Simulation summary

Crystal	Space group	experiment	Theory	Formation energy [eV/atom]
Th3P4	I-43d	formation enthalpy -1140.2 kJ/mol (298 K)	HSE06	-1.64
MgTe2	Pbca	-	r2SCAN+rVV10	-0.69